DFT results

Formula & Symmetry & System & Theory & Remark & Electronic density of states near the Fermi level (within about 0.4 eV) [states/eV per atom] \\
\hline
MgRuSn$_{4}$ & I4/mcm, No. 140 & Fe dopant on a Ru site, 1 in 4 & DFT (PBEsol) & doubtful: the average over energy may be far from the value at the Fermi level itself, and can even change the other way & 0.240 \\
TaNbC$_{2}$ & P-6m2, No. 187 & Ru dopant on a Ta site (site 1 of 2), 1 in 9 & DFT (PBE) & - & 0.424 \\
B2 MgAg & Pm-3m & - & revTPSS & doubtful: the average over energy may be far from the value at the Fermi level itself, and can even change the other way & 0.292 \\
NbPt$_{2}$Si$_{3}$ & Pmc2$_{1}$, No. 26 & Ge dopant on a Si site (next to 1 Nb, 5 Pt and 2 Si), 1 in 12 & DFT (PBE) & - & 0.308 \\
InAlNSb & R3m, No. 160 & - & DFT (r2SCAN) & - & 0.202 \\
Hf$_{3}$Zr$_{3}$N$_{4}$ & Cm, No. 8 & - & DFT (PBE) & - & 0.581 \\
TaVN$_{2}$ & Cm, No. 8 & C dopant on a N site (site 2 of 6), 8.33% C & DFT (r2SCAN) & - & 0.175 \\
Zr2CN & R-3m & Nb substituting for Zr, 1 in 14 & DFT (PBE) & - & 0.265 \\
Ta$_{5}$NbCN$_{2}$ & P1, No. 1 & - & DFT (PBEsol) & - & 0.326 \\
W$_{3}$Au & Fm-3m, No. 225 & - & DFT (r2SCAN) & - & 0.966 \\
CaBe$_{2}$Ge$_{2}$ & P4/nmm, No. 129 & - & PBE+D3 & - & 0.141 \\
CoP3 & Im-3 & neutral Co vacancy, 32-atom cell & LAK & - & 0.186 \\
LiLaIn$_{6}$ & P4/mmm, No. 123 & neutral In vacancy (next to 8 In and 4 La), 32-atom cell & DFT (PBEsol) & - & 0.480 \\
Pd$_{3}$Zn & P6$_{3}$/mmc, No. 194 & - & DFT (LDA) & doubtful & 0.834 \\
AlCu & P-6m2, No. 187 & Co dopant on a Cu site, 1 in 18 & LAK & - & 0.202 \\
Na$_{2}$Li$_{4}$InSb & R-3m, No. 166 & neutral In vacancy, 32-atom cell & DFT (PBEsol) & - & 0.287 \\